r²SCAN+rVV10 predicts that NaCsS$_{2}$ [P6$_{3}$/mmc] has an energy of formation of -1.1 eV/atom. VASP (PBEsol with hybrid band edges) predicts that SnSe, doped with 10^18.92 cm⁻³ Na, grown at 350 °C with anion share 1 (remark: in holes, at the solubility limit) has a log10 of the doping limit per cm³ of 19.62. r2SCAN predicts that OsReBaP$_{2}$ (0 0 1) [I-4m2] has a surface energy of 0.8 J/m2. VASP (PBE+U) gives the Sr–O defect in a layer of Ga$_{17}$In$_{19}$N$_{36}$ of thickness 10 nm a level above the valence edge of 0.3429 eV and a barrier to electron capture of 0.363 eV.